When H_i in the interfacial region of Al<sub>2</sub>O<sub>3</sub> on Si(001) (0.2 Å into the amorphous Al2O3 from interface 1, the upper (001) face of Si against Al2O3, bonded to 1 O at charge +1, bonded to 1 Si at charge -1) is calculated with r²SCAN (remark: one site in one model; includes a wider rearrangement of the stack; its rebonding leaves an atom further out short of a bond; not converged with the cell's size; its depth differs with its charge; the same calculation in HSE06 missed its lab check), the U_eff (q = 0) is -0.13 eV.
When substitutional N on the O site in amorphous Ga-Zn-O (Ga:Zn = 1:1) (on a threefold-coordinated O site with Ga neighbors at 1.85, 1.86 and 1.87 Å in the pristine host) is calculated with HSE06 (remark: a learned potential made the glass; not checked against measurements, and a related check on crystals missed; a single hole may be bound too weakly; one site in one model), the correlation energy U is 0.19 eV.
When a Ga vacancy near the interface of Al2O3 on Ga-terminated GaAs(001) (0.1 Å into the GaAs from interface 1, the upper cation-terminated (001) face of GaAs against Al2O3, at a site bonded to 2 As + 3 O) is calculated with HSE06 (remark: one site in one model; includes a wider rearrangement of the stack; not converged with the cell's size; this method missed its lab check), the U_eff (q = -1) is 0.85 eV and the U_eff (q = -2) is -0.31 eV.
We ran HISS on Zn on Hf's site near the interface of amorphous HfO2 on amorphous InGaZnO4 (1.3 Å into the amorphous HfO2 from interface 2, at a site bonded to 6 O) (remark: one site in one model; includes a wider rearrangement of the stack; involves a charge at which the stack's own anions bond to each other; the same calculation in HSE06 missed its lab check) and found that its U_eff (q = +1) is -0.37 eV, its U_eff (q = 0) is 0.85 eV and its U_eff (q = -1) is -0.41 eV.
We ran HISS on interstitial C near the interface of SiO2 on the polar faces of 4H-SiC (4.5 Å into the amorphous SiO2 from interface 2, the C face, (000-1), of 4H-SiC against SiO2, bonded to 1 O + 1 Si at charge +2, bonded to 1 O + 2 Si at charge -2) (remark: one site in one model; includes a wider rearrangement of the stack; its rebonding leaves an atom further out short of a bond; involves a charge that breaks a bond of the interface's own; not converged with the cell's size; the same calculation in HSE06 missed its lab check) and found that its U_eff (q = 0) is 2.59 eV and its U_eff (q = -1) is 1.21 eV.
We ran HSE06 on an In dangling bond (back-bonded to two As and one O) near the HfO<sub>2</sub>/In-terminated InAs(001) interface (distance into InAs from interface 1: 0.2 Å (upper cation-terminated (001) face of InAs, HfO<sub>2</sub> overlayer)) (remark: one site in one model; this method failed its lab check on Si and SiC) and found that its U_eff (q = 0) is -0.02 eV.
When an O vacancy near the interface of Hf0.5Zr0.5O2/SiO2 on Si(001) (1.1 Å into the amorphous Hf0.5Zr0.5O2 from interface 2, the first interface of SiO2 with Hf0.5Zr0.5O2, at a site bonded to 1 Hf + 2 Zr) is calculated with HISS (remark: one site in one model; not converged with the cell's size; a lower structure may be missing; the same calculation in HSE06 missed its lab check), the U_eff (q = +1) is 0.07 eV.
We ran r²SCAN on O_i near the a-HfO<sub>2</sub>/a-In<sub>2</sub>O<sub>3</sub> interface (distance to interface 1 = 1.4 Å, in a-In<sub>2</sub>O<sub>3</sub>, local coordination 2 In + 1 O at q = +2, 4 In at q = -2) (remark: one site in one model; includes a wider rearrangement of the stack; the defect moves or rebonds away from this site; not converged with the cell's size; its depth differs with its charge; the same calculation in HSE06 missed its lab check) and found that its U_eff (q = +1) is -0.35 eV.
We ran r²SCAN on a Ga vacancy near the interface of SiO2 on the polar faces of GaN (3.3 Å into the GaN from interface 1, the Ga face, (0001), of GaN against SiO2, at a site bonded to 4 N) (remark: one site in one model; the defect moves or rebonds away from this site; a broken-symmetry spin state; the same calculation in HSE06 missed its lab check) and found that its U_eff (q = +2) is -0.21 eV and its U_eff (q = +1) is -0.18 eV.
We ran r²SCAN on N on O's site near the interface of SiO2 on Si(001) (interface 2, depth 0.5 Å into a-SiO<sub>2</sub>, 2 silicon neighbors) (remark: one site in one model; includes a wider rearrangement of the stack; the same calculation in HSE06 missed its lab check) and found that its U_eff (q = 0) is 1.34 eV.
When O_i in the interfacial region of HfO<sub>2</sub> on Si(001) (0.7 Å into the Si from interface 1, the upper (001) face of Si against HfO2, bonded to 2 Hf + 1 Si at charge 0, bonded to 3 Hf at charge -2) is calculated with r²SCAN (remark: one site in one model; includes a wider rearrangement of the stack; its rebonding leaves an atom further out short of a bond; the defect moves or rebonds away from this site; not converged with the cell's size; its depth differs with its charge; the same calculation in HSE06 missed its lab check), the U_eff (q = -1) is -1.96 eV.
When V_Ge near the interface of HfO<sub>2</sub> over SiO<sub>2</sub> on Si<sub>0.75</sub>Ge<sub>0.25</sub>(001) biaxially strained to Si (7.3 Å deep in Si<sub>0.75</sub>Ge<sub>0.25</sub>, measured from interface 4 (lower (001) face of Si<sub>0.75</sub>Ge<sub>0.25</sub> against SiO<sub>2</sub>), 1 Ge + 3 Si neighbours) is calculated with TASK (remark: one site in one model; a nearby site is lower; a lower state of another sort isn't counted; the defect moves or rebonds away from this site; not converged with the cell's size; the same calculation in HSE06 missed its lab check), the U_eff (q = +1) is 0.32 eV and the U_eff (q = 0) is 0.42 eV.
We ran r²SCAN on Zn_Hf defect near the interface between amorphous HfO<sub>2</sub> and the amorphous InGaZn<sub>4</sub>O<sub>7</sub> beneath it (interface 2, depth 1.1 Å into a-HfO<sub>2</sub>, 6 oxygen neighbors) (remark: one site in one model; involves a charge at which the stack's own anions bond to each other; not converged with the cell's size; the same calculation in HSE06 missed its lab check) and found that its U_eff (q = -1) is 0.04 eV.
When interstitial O in amorphous In-Ga-Zn oxide (In:Ga:Zn = 3:1:1) (at a site where it rests at charge 0 as a peroxide ion, with O bonded to In at 2.23 Å, In at 2.26 Å, and O bonded to In at 2.08 Å, Ga at 2.14 Å) is calculated with HISS (remark: a learned potential made the glass; not checked against measurements, and a related check on crystals missed; a single hole may be bound too weakly; one site in one model; includes a lasting rearrangement of the glass), the correlation energy U is -1.31 eV.
We ran HISS on N_O defect near the interface between amorphous SiO<sub>2</sub> and the amorphous InGaZnO<sub>4</sub> beneath it (site in the amorphous InGaZnO<sub>4</sub> film, 2.5 Å off interface 1, bonds to 1 gallium, 1 indium and 1 zinc) (remark: one site in one model; a nearby site is lower; a lower state of another sort isn't counted; includes a wider rearrangement of the stack; not converged with the cell's size; an unsure charge correction; its depth differs with its charge; the same calculation in HSE06 missed its lab check) and found that its U_eff (q = +4) is 0.12 eV.
When an O vacancy near the interface of HfO2/SiO2 on Si(001) (0.9 Å into the amorphous HfO2 from interface 3, the second interface of SiO2 with HfO2, at a site bonded to 2 Hf + 1 Si) is calculated with r²SCAN (remark: one site in one model; includes a wider rearrangement of the stack; its rebonding leaves an atom further out short of a bond; not converged with the cell's size; a lower structure may be missing; the same calculation in HSE06 missed its lab check), the U_eff (q = +1) is -2.04 eV.
When H_i near the SiO<sub>2</sub>/Al<sub>0.25</sub>Ga<sub>0.75</sub>N interface, both polar faces of Al<sub>0.25</sub>Ga<sub>0.75</sub>N (4.8 Å into Al<sub>0.25</sub>Ga<sub>0.75</sub>N from interface 2, N face (000-1) of Al<sub>0.25</sub>Ga<sub>0.75</sub>N against SiO<sub>2</sub>, bonded to 1 N at charge +1 and to 3 Al at charge -1) is calculated with HISS (remark: one site in one model; the same calculation in HSE06 missed its lab check), the U_eff (q = 0) is -2.32 eV.
We ran DD-PBE0 on O interstitial in amorphous In-Ga-Zn-O (In:Ga:Zn = 1:2:1) (at a site where it rests at charge 0 as a peroxide ion, with O bonded to Ga at 1.93 Å, Zn at 1.99 Å, and O bonded to Ga at 1.84 Å) (remark: a learned potential made the glass; not checked against measurements, and a related check on crystals missed; a single hole may be bound too weakly; one site in one model) and found that its correlation energy U is -0.74 eV.
When Sb on Si's site near the interface of SiO2 on Si0.75Ge0.25(001) strained to Si (interface 1, depth 1.7 Å into a-SiO<sub>2</sub>, 4 oxygen neighbors) is calculated with HISS (remark: one site in one model; includes a wider rearrangement of the stack; the same calculation in HSE06 missed its lab check), the U_eff (q = 0) is 0.74 eV.
When an Al vacancy near the pseudomorphic Al<sub>0.25</sub>Ga<sub>0.75</sub>N/GaN(0001) interface (GaN (000-1) N-face against Al<sub>0.25</sub>Ga<sub>0.75</sub>N, interface 2, 6.1 Å into Al<sub>0.25</sub>Ga<sub>0.75</sub>N, site bonded to 4 N) is calculated with TASK (remark: one site in one model; the same calculation in HSE06 missed its lab check), the U_eff (q = -1) is 0.40 eV.
When a Se vacancy near the interface of amorphous Al<sub>2</sub>O<sub>3</sub> on monolayer WSe<sub>2</sub> (1.5 Å from interface 2 on the monolayer WSe<sub>2</sub> side, 3-fold W-coordinated site) is calculated with TASK (remark: one site in one model; not converged with the cell's size; the same calculation in HSE06 missed its lab check), the U_eff (q = -1) is 0.53 eV.
We ran TASK on Mo_Al defect near the interface between amorphous Al<sub>2</sub>O<sub>3</sub> and the amorphous InGa<sub>3</sub>Zn<sub>2</sub>O<sub>8</sub> beneath it (interface 1, depth 0.0 Å into a-InGa<sub>3</sub>Zn<sub>2</sub>O<sub>8</sub>, 5 oxygen neighbors) (remark: one site in one model) and found that its U_eff (q = +2) is 1.11 eV.
We ran HISS on O_i near the a-HfO<sub>2</sub>/a-Al<sub>2</sub>O<sub>3</sub> interface (distance to interface 1 = 5.8 Å, in a-HfO<sub>2</sub>, local coordination 3 Hf + 1 O at q = +2, 4 Hf at q = -2) (remark: one site in one model; the same calculation in HSE06 missed its lab check) and found that its U_eff (q = +1) is -0.41 eV.
We ran r²SCAN on interstitial Si near the interface of Si4O5N2 on Si(001) (1.2 Å into the Si from interface 1, bonded to 1 N + 1 O + 1 Si at charge +2, bonded to 1 N + 3 Si at charge 0) (remark: one site in one model; the same calculation in HSE06 missed its lab check) and found that its U_eff (q = +1) is 0.00 eV.